Calculated properties

At the DD-PBE0 on HSE06 geometries level, an As substitutional on Ge adjacent to a Si substitutional on Ge in rutile germanium dioxide (space group P4_2/mnm) (charge 0, spin 1/2, about C2v symmetry, nucleus: O with 1 Si at 1.78 Å, 1 Ge at 1.93 Å and 1 As at 1.95 Å, 1.95 Å from the atom with the most spin, mean of 2 alike) (remark: this charge is never the stable one) shows an isotropic ¹⁷O hyperfine constant A_iso of -88.4 MHz, an axial component of the ¹⁷O hyperfine tensor, (A∥ − A_iso)/2 of -17.3 MHz, a quadrupolar coupling constant χ of oxygen-17 of 7.83 MHz and a net spin within the atom's Voronoi cell of 0.102 electrons.
At the DFT (r2SCAN) level, an O atom (bonded to 1 Ga and 2 Zn; 1.96 Å from the defect) at an O vacancy (charge +2; the missing O was bonded to 2 Ga and 1 Zn; nearest metals Ga at 1.9 Å, Ga at 2.0 Å, Zn at 2.0 Å, Zn at 3.2 Å and Ga at 3.3 Å) in a-Ga-Zn-O (cation ratio Ga:Zn = 2:1) (remark: not checked against measurements; a learned potential made the glass; includes a lasting rearrangement of the glass; without the cell's charged background, about 0.2 eV higher per unit of positive charge; with the core hole its sign may differ) shows an initial-state O 1s core-level shift (CLS) from the mean O binding energy in the defect-free film of -0.28 eV and an initial-state oxygen 1s core-electron binding energy minus that of the same atom without the defect of 0.54 eV.
According to DD-PBE0, interstitial H in non-crystalline In-Si oxide of metal ratio In:Si = 5:1 (average over sites) (remark: a learned potential made the glass; not checked against measurements; some of its traps are shallow in r2SCAN, and may ionise in a larger cell) has a transition level (+1/-1) below E_c of -0.35 eV and an E_C − ε(+1/-1) after any downhill hop in each charge state of -0.42 eV.
At the PBEsol on r2SCAN+rVV10 geometries level, anatase-phase TiO2 with 1 Ti replaced by Nd and 1 O replaced by F in a cell of 16 formula units (lowest-energy configuration found, zero stress, space group P1, axes of the ideal anatase cell with a ≤ b) (remark: this method missed its lab check) shows an aa component of the electronic dielectric tensor of 6.27, a b-axis optical permittivity of 6.46 and a high-frequency dielectric constant along c of 5.93.
At the harmonic transition-state theory on RPBE//rev-vdW-DF2 level, the reaction Ru(EtCp)2* → Ru(EtCp)* + (EtCp)* on Al-terminated RuAl(100) precovered with 1.9 CH3CH(CH2)CH3 per nm² (A = 1.61 nm²) (remark: the path may rise further; only an estimate, as no saddle converged; may be too fast, as any rise to the separated fragments isn't counted; the reactant is unbound in this method, so this means little) shows a log10 k_f(200 °C) in s⁻¹ of -25.5, a log10 k_f(300 °C) in s⁻¹ of -19.0 and a log10 k_f(400 °C) in s⁻¹ of -14.3.
At the ωB97X-D3(BJ) level, gaseous BMe2Ph (name: dimethyl(phenyl)borane) shows a min. B-C distance (centre to ligand) of 1.572 Å, a maximum centre-to-ligand B–C distance of 1.578 Å, a min ∠C-B-C of 118 degrees and a largest angle subtended at B by two C atoms of 121 degrees.
According to hybrid DFT (HSE06), an Y substitutional on Zn in ordered Mg0.5Zn0.5Se (space group P-4m2) (ordered alloy) has an Y–Se nearest-neighbour bond length for charge +1 of 2.68 Å and a distance of the Y atom from the lattice site, charge +1 of 0.01 Å.
At the rev-vdW-DF2 level, an ordered monolayer of the thiol C10H5F17S (R-SH → RS* + ½ H2, R = 1H,1H,2H,2H-perfluorodecyl) on clean Nb(110) (coverage 3.26 molecules nm⁻², 1 per surface cell) (remark: this kind of calculation missed its lab check; such changes were mostly too negative) shows a WF shift vs. uncoated substrate of 0.11 eV.
According to rev-vdW-DF2, CH2CCH* → CHCCH* + H* on Rh(100) has a length of the breaking C-H bond in the transition state of 1.43 Å, a ν‡ (magnitude of the imaginary frequency, fixed slab) of 698 cm-1, a net atomic Bader charges summed over the adsorbate in the transition state of -0.38 e and an E_ZPE(TS) − E_ZPE(IS) of -0.18 eV.
According to rev-vdW-DF2, adsorbed Ir(C2H4)2(acac) on iridium (111) carrying 11.2 Al adatoms/nm² (1.61 nm² cell, acac: acetylacetonate) (remark: the surface itself rearranges; an adsorbed state may be short-lived; the search may have missed a lower arrangement of the layer) has a r(Ir–O) within the adsorbate of 2.11 Å.
According to ωB97M-V//ωB97X-D3(BJ), the gas-phase dissociative ionization e⁻ + LaH(OEt)2 → LaH(OEt) + OEt⁺ (rearranged) + 2 e⁻ (remark: not checked against measurements) has a 0 K thermochemical limit for the reaction of 11.09 eV.
At the LAK on r2SCAN geometries level, a Zn atom (bonded to 3 O; to 4 O without the defect; 1.63 Å from the defect) at an O vacancy (charge 0; the missing O was bonded to 4 Zn; nearest metals Zn at 1.4 Å, Zn at 1.6 Å, Zn at 1.7 Å, Zn at 2.3 Å and Zn at 3.1 Å) in a-In-Zn-O (cation ratio In:Zn = 1:2) (remark: such values missed their lab check; a learned potential made the glass) shows a ⁶⁷Zn C_Q of -15.3 MHz.
At the rev-vdW-DF2 level, a parallel bilayer of GaSe-type InTe in AbbA AbbA stacking (stacking listed bottom to top, anions in uppercase) (remark: not checked against measurements; sensitive to the choice of valence shells) shows a total energy minus that of the AbbA BccB stacking sequence of 106.71 meV per unit cell and an interlayer gap Δz between the interfacial atomic planes of 4.137 Å.
At the DFT-PBEsol level, triangular Cu_10 adatom clusters on the (111) surface of Cu (copper) (space group Fm-3m) (unreconstructed, monolayer-high, unfaulted stacking, 6×6 supercell, one with A-type edges (square microfacets) and the other with B-type edges (triangular microfacets)) (remark: not checked against measurements; includes the corners and the periodic images) shows a relative energy of the island with A-type edges with respect to the one with B-type edges of 76.0 meV and a [E(A-step island) − E(B-step island)]/(perimeter in atomic spacings) of 5.7 meV.
According to DFT-PBEsol, rock-salt MgO with 8 Zn for Mg in 16 formula units (one quasi-random cell, stress-free) (remark: not checked against measurements) has an energy ΔE relative to a phase-separated mixture of 0.5 MgO (B1) and 0.5 ZnO (B4) of 101.4 meV per formula unit.
At the r2SCAN on HSE06 geometries level, a Ba substitutional on Hf adjacent to a Ti substitutional on Hf in monoclinic hafnium oxide (space group P2_1/c) (charge -1, spin 1/2, about C1 symmetry, nucleus: Ti with 6 O at 1.85 to 2.18 Å, part of the defect, 2.97 Å from the atom with the most spin) (remark: this charge is never the stable one) shows a net spin within the atom's Voronoi cell of -0.003 electrons.
According to binary-encounter-Bethe (BEB) theory on G0W0 levels//ωB97X-D3(BJ), gaseous Al(C5Me5)Me2 (name: dimethyl(pentamethylcyclopentadienyl)aluminium) (remark: not checked against measurements) has a total electron impact ionisation cross-section at 8 eV of 0.115 Å², a total electron impact ionisation cross-section at 10 eV of 1.02 Å², a total electron impact ionisation cross-section at 12 eV of 2.40 Å², a total electron impact ionisation cross-section at 15 eV of 6.22 Å², a total electron impact ionisation cross-section at 20 eV of 14.7 Å² and a total electron impact ionisation cross-section at 30 eV of 26.6 Å².
At the DFT (r2SCAN) level, a Ni substitutional on Hf in zircon-type hafnium silicate (lowest-energy configuration for each charge state) (remark: the supercell may bias an open shell's anisotropy; not checked against measurements) shows a slope of defect formation energy vs. (001) biaxial tensile strain, charge state -2, Fermi level at VBM of 37 meV/%, a strain derivative of the defect formation energy for uniaxial stress along [100] (tensile strain positive), charge state -2, E_F at the VBM, minimum over defect orientations of 17 meV/% and an upper limit over orientations of the formation energy vs. tensile strain slope, uniaxial stress along [100], charge -2, Fermi energy at the valence band edge of 18 meV/%.
According to RPBE//r2SCAN+rVV10, the reaction 1/2 N2(g) → N(surface) on initially bare Ru(10-10), after adsorbing 4.4 N per nm² (0.92 nm² cell) (remark: r2SCAN+rVV10 missed its lab check; r2SCAN+rVV10's magnetism here may be an artefact) has an average reaction energy from zero to this coverage of -0.34 eV and an avg. reaction energy, initial coverage 2.2 nm⁻², final coverage as stated of -0.36 eV.
At the hybrid DFT (HSE06) level, a B substitutional on C adjacent to a B substitutional on C in zinc blende silicon carbide (3C polytype, charge +1, spin 1/2, about Cs symmetry, nucleus: Si with 3 C at 1.88 to 1.89 Å and 1 B at 1.96 Å, 1.96 Å from the atom with the most spin, mean of 2 alike) (remark: probably depends on the cell's size; the isotropic part lacks core polarization) shows a ²⁹Si HFC A_xx (principal value of smallest magnitude) of 4.12 MHz, a ²⁹Si A-tensor principal component of second-largest magnitude of 17.1 MHz and a ²⁹Si A-tensor eigenvalue of greatest magnitude of 17.7 MHz.
According to DFT (r2SCAN), Pt diffusing interstitially in TaN (tantalum nitride) (space group P-6m2) (remark: not checked against measurements; a lower path may be missing) has an activation energy for migration within the (001) plane of 3.04 eV, an upper bound on the barrier to 3D long-range migration, E_m of 4.46 eV, a dissolution energy of Pt at the rate-limiting saddle point (reference: bulk platinum) of 15.15 eV and an activation energy for migration as a true interstitial, with no stop on a host atom's site of 1.67 eV.
According to rev-vdW-DF2 on r2SCAN+rVV10 geometries, one Re atom on free-standing monolayer 1T-ZrS2 with two S vacancies, one in each face and as close as they can be (remark: not checked against measurements; the empty opening is metastable) has a permeation barrier across the sheet, referenced to the landing site of 1.11 eV.
At the DFT (r2SCAN) level, an In atom (bonded to 6 O; 2.93 Å from the defect) at interstitial H (charge -1; as H on metal; nearest metals In at 1.7 Å, In at 2.7 Å, In at 2.9 Å, In at 3.3 Å and In at 3.4 Å) in a-In-Ga-O (cation ratio In:Ga = 2:1) (remark: not checked against measurements; a learned potential made the glass; usually not the lowest form at this charge; includes a lasting rearrangement of the glass; without the cell's charged background, about 0.2 eV higher per unit of positive charge; with the core hole its sign may differ) shows an initial-state In 1s core-level shift (CLS) from the mean In binding energy in the defect-free film of 0.09 eV and an initial-state indium 1s core-electron binding energy minus that of the same atom without the defect of 0.05 eV.
At the LAK on r2SCAN geometries level, an O atom (bonded to 1 In, 1 Ga and 1 Zn; 3.23 Å from the defect) at two interstitial H from a split H2 (charge 0; as one H on metal and a hydroxyl; the metals nearest to either H are Zn at 1.6 Å, Ga at 2.4 Å, Zn at 2.5 Å, Ga at 2.6 Å and Zn at 2.7 Å) in amorphous InGaZnO4 of low density (5.53 g/cm³) (remark: such values missed their lab check; a learned potential made the glass) shows a ¹⁷O NMR quadrupolar coupling parameter C_Q of 5.49 MHz.
According to r2SCAN on HSE06 geometries, a Ca substitutional on Al adjacent to a Hf substitutional on Al in wurtzite aluminum nitride (space group P6_3mc) (charge -1, spin 1/2, about C1 symmetry, nucleus: Hf with 5 N at 2.01 to 2.89 Å, part of the defect and with the most spin) has a net spin within the atom's Voronoi cell of 0.300 electrons.
According to rev-vdW-DF2, an ordered monolayer of the phosphonic acid C11H23O3P (R-PO(OH)2 → RPO3H* + ½ H2, R = undec-10-enyl) on clean Au(111) (coverage 3.92 molecules nm⁻², 2 per surface cell) (remark: this kind of calculation missed its lab check; such changes were mostly too negative; without the herringbone reconstruction) has a WF shift vs. uncoated substrate of -0.62 eV.
According to r2SCAN+rVV10, a surface O atom (bonded to Cu, and to C and Al of the adsorbate; 1.1 Å above the adsorbate-free surface's top heavy atom) beside reacted AlMe2Cl (split into CH3AlCl (on Cu and O) and CH3O (with O from the slab, with no bond to the surface)) on bare Cu2O(111) (coverage 0.81 per nm²) (remark: another termination may be more stable; the surface is metastable, as it has a lower form; other products may be lower) has a r(O-Cu) of 1.90 Å, a d(O–C_ads) of 1.44 Å and a d(O–Al_ads) of 1.79 Å.
At the r2SCAN+rVV10 with HSE06 band edges level, interstitial N in rhombohedral Bi2Te3 (space group R-3m) (in the growth that favours it most, with chemical potentials relative to the elements of -1.03 eV for N) (remark: a lower state may be missing; not checked against measurements) shows an E_form at the VBM (q = +1) of 4.06 eV, an E_form at the VBM (q = 0) of 3.90 eV, an E_form at the VBM (q = -1) of 4.00 eV, an E_form at the VBM (q = -3) of 6.21 eV and a defect formation energy E^f for a mid-gap Fermi level of 3.57 eV.
At the r2SCAN ΔSCF on r2SCAN+rVV10 geometries level, a Zr atom (in C9H17N2Zr; bonded to 2 N and 5 C, and to Si of the surface) of the adsorbed product of the step Si-H* + ZrCp(NMe2)3 → Si-Zr(C5H5)(NMe2)2* + HNMe2 on Si(100)-(2×1), with one H on each dimer atom (coverage 0.85 per nm²) (remark: its lab check passed, but had no case like this; its calibration, in a metal, may not carry over; the product may have lower forms; less sure for a transition metal in a compound) shows a Zr 3d5/2 binding energy (referenced to the vacuum level of the adsorbate-free surface, calibrated to one measured line) of 185.25 eV.
At the PBEsol ΔSCF on r2SCAN+rVV10 geometries level, a C atom (bonded to H, N and C; one of 2 alike) of intact adsorbed pyridine on pristine (010) facet of β-phase Ga2O3 (surface concentration Γ = 0.73 nm⁻²) (remark: not checked against measurements; the surface is metastable, as it has a lower form) shows a shift in C 1s binding energy from C bonded to H, N and C in gaseous pyridine of 0.74 eV.
At the r2SCAN with a full core hole level, an O atom (neighbours Zn at 1.88 Å (which has 4 O), Zn at 1.94 Å (4 O), Zn at 2.02 Å (4 O), In at 2.15 Å (6 O)) in a-In-Zn-O (cation ratio In:Zn = 1:5) (pristine, quenched model 4, 1 eV broadening, energies calibrated against the measured ZnO peak) (remark: not checked against measurements; a learned potential made the glass) shows a σ_peak (O K-edge absorption, 1st of 2 peaks) of 0.91 Mb and a X-ray absorption cross-section σ at the 2nd of 2 O K-edge peaks of 1.21 Mb.
According to DFT (r2SCAN), a complex of one arsenic vacancy and 2 hydrogen atoms near the interface of Al2O3 on the cation-terminated In0.5Ga0.5As(001) surface (2.0 Å deep in In0.5Ga0.5As, from interface 1 at its cation-terminated top (001) face bordering Al2O3) (remark: one site in one model; this method missed its lab check) has a r(O-H) at charge +1 of 0.991 Å, a harmonic O-H bond-stretching frequency, q = +1 of 3184 cm-1, an O-H stretch wavenumber with anharmonic correction, charge +1 of 2829 cm-1, a harmonic O–D stretching frequency, charge state +1 of 2318 cm-1 and an anharmonic O–D stretching-mode wavenumber (q = +1) of 2133 cm-1.